PBE0+D3(BJ) predicts that the point defect Ge_N (site 1 of 2) in Sc2InN3 in Immm (on 1 of 15 sublattice sites) (remark: doubtful) has a theoretical widest gap near the Fermi level of 1.158 eV. DFT-PBE gives NiAl2 (001) in Immm (12.0-Å-thick slab) a density of states within about 0.2 eV of the Fermi level of 0.510 states/eV per atom. SevenNet-0 (machine-learned potential) predicts that Cd5S2Se2Te in I-4m2 has a bulk modulus of 44 GPa. DFT-PBEsol predicts that a (001) film of IrCoSi2 (about 9 Å thick, with Pt for the outermost Ir) has a density of states within about 0.2 eV of the Fermi level of 0.432 states/eV per atom. DFT-PBEsol predicts that a neutral O vacancy (site 3 of 3) in Ta2O5 in C2/m (28-atom cell) has a mean outward shift of the defect site's first shell of neighbours of 0.065 Å and a largest shift of a host atom of 0.254 Å. DFT-PBEsol gives half-Heusler MgCuSn (110) (10.9-Å-thick slab) (remark: doubtful) a density of states within about 0.2 eV of the Fermi level of 0.335 states/eV per atom. PBE0@PBE predicts that ordered Ga0.5Al0.5N (11-20) in P3m1 (4.8-Å-thick slab) has an ionization potential of 6.7 eV. DFT-PBEsol gives Sc2Nb2BC in Cm a density of states within about 0.4 eV of the Fermi level of 0.650 states/eV per atom. HSE06@PBE gives an ultrathin sheet of ZrPtSe4 an electron affinity of 4.6 eV. DFT-PBE predicts that CdZn2O3 in C2 has a lattice constant a of 10.72 Å, a lattice constant b of 4.781 Å, a lattice constant c of 6.779 Å, a density of 5.872 g/cm³, a mean distance to the nearest neighbour of 2.037 Å and a β of the conventional cell of 108.5 °. DFT (r2SCAN) predicts that W2HfSnS8 in Pmm2 (remark: doubtful: it includes the strain energy of another functional's geometry) has an energy of mixing from WSnS4 and WHfS4 in the Pmma structure of 1.013 meV/atom. DFT (r2SCAN) gives Ti4Ni4PtGeSi2 in Pm an energy of mixing from Ti2Ni2GeSi and Ti2Ni2PtSi in the P21/m structure of 17.62 meV/atom. MACE-MPA-0 (machine-learned potential) predicts that the point defect v_Nb[0] in BaSrNb2O6 in Fm-3m (30-atom supercell, elemental reference states) has a formation energy of 2.4 eV. DFT-PBEsol gives IrPtSi2 (001) in P21/m (18.1-Å-thick slab) a mean distance to the nearest neighbour of 2.396 Å, a distance between the film's outermost nuclei of 16.69 Å and a shortest distance between two atoms of 2.375 Å. rSCAN predicts that Au (001) (4.1-Å-thick slab) has a density of states within about 0.2 eV of the Fermi level of 0.348 states/eV per atom. r²SCAN+rVV10 predicts that an ultrathin sheet of SnGeSeTe in Pm (layer number N = 1) has a formation energy of -0.1 eV/atom.